Fe₂Pt₃Mn₃ in P4̄m2 / PET-OMat-S (machine-learned potential) (remark: not the ground state) / V/N 14 A^3/atom